Computed values

Formula & Case & Theory & Remark & Result \\
\hline
amorphous InGaZnO4 of low density (5.24 g/cm³) & O atom (bonded to 1 In, 1 Ga and 1 Zn; 2.68 Å from the defect) at an O vacancy holding two H (charge +2; as one H on metal and a hydroxyl; the missing O was bonded to 2 Ga and 2 Zn; nearest metals Ga at 1.8 Å, Ga at 1.9 Å, Zn at 2.6 Å, Zn at 3.4 Å and Zn at 3.6 Å) & r²SCAN & such values missed their lab check; a learned potential made the glass; includes a lasting rearrangement of the glass & ¹⁷O NMR quadrupolar coupling parameter C_Q 5.61 MHz; asymmetry η$_{Q}$ of the quadrupole coupling tensor 0.68 \\
amorphous indium gallium zinc oxide with an atomic ratio of In:Ga:Zn = 1:3:6 & O atom (bonded to 1 Ga and 2 Zn at 1.83 to 1.92 Å), pristine, quenched model 4 & HSE06 on r2SCAN geometries & such values missed their lab check; a learned potential made the glass & ¹⁷O NMR quadrupolar coupling parameter C_Q -4.65 MHz \\